DFT results

Crystal	Space group	Functional	Square root of the one-axis MSD of zinc atoms at 298 K calculated with the r²SCAN functional [angstrom]
ZnIr₂Fe₂Ti₂Si	P4̄m2	r2SCAN, harmonic	0.062